DFT results

When Hf-substituted GaN (P63mc, Ga-site dopant fraction 1.39%, dopant density 6.1×10²⁰ cm⁻³) (periodic dopants in charge state q = 0, undoped lattice parameters from r2SCAN, w/o SOC) is calculated with LAK on r2SCAN geometries (remark: not checked against measurements), the free electrons per dopant is 1. We ran TASK on r2SCAN geometries on Ce_Ga-doped α-Ga₂O₃ (R-3c) at 3.12% Ga-site occupancy (1.3×10^21 cm^-3) (periodic dopants in charge state q = 0, undoped lattice parameters from r2SCAN, w/o SOC) (remark: not checked against measurements; one dopant per cell can't show mixed charge states; dopant states pin the Fermi level, so the carrier count is an estimate) and found that its free electrons per dopant is 0.12. We ran TASK on r2SCAN geometries on H-doped rutile GeO₂ (P42/mnm) with 1.04% of the O sites substituted (7.5×10²⁰ cm⁻³) (periodic dopants in charge state q = 0, undoped lattice parameters from r2SCAN, w/o SOC) (remark: not checked against measurements) and found that its free electrons per dopant is 1. When InAlP₂ (P-4m2) with 6.25% of the P sites occupied by S (1.4×10²¹ cm⁻³) (non-SOC calculation, ordered alloy host at its undoped r2SCAN lattice constants, periodic neutral impurity array) is calculated with TASK on r2SCAN geometries (remark: not checked against measurements), the free electrons per dopant is 1. We ran LAK on r2SCAN geometries on Sn-substituted cubic BN (F-43m) ([Sn] = 2.7×10²¹ cm⁻³, 3.12% of B sites) (periodic dopants in charge state q = 0, undoped lattice parameters from r2SCAN, w/o SOC) (remark: not checked against measurements) and found that its free electrons per dopant is 1. We ran TASK on r2SCAN geometries on Re-doped In₂O₃ (Ia-3, 9.5×10²⁰ cm⁻³, 3.12% of In sites substituted) (periodically repeated neutral dopants, site with 6 O neighbors and point symmetry -3, r2SCAN lattice constants of the pristine host, no SOC) (remark: not checked against measurements; one dopant per cell can't show mixed charge states) and found that its free electrons per dopant is 1. When GaSb (F-43m) with a substitutional germanium concentration of 1.1×10²¹ cm⁻³ (6.25% of the gallium sublattice) (ordered neutral dopants, r2SCAN+rVV10 lattice parameters of the pristine host, spin-orbit coupling neglected) is calculated with DFT (r2SCAN) (remark: not checked against measurements), the free electrons per dopant is 1. When substitutionally I-doped w-CdS (P6₃mc), I_S at 1.39% site fraction of the S sublattice, 2.8×10²⁰ cm⁻³ (ordered neutral dopants, r2SCAN+rVV10 lattice parameters of the pristine host, spin-orbit coupling neglected) is calculated with LAK on r2SCAN geometries (remark: not checked against measurements), the free electrons per dopant is 1.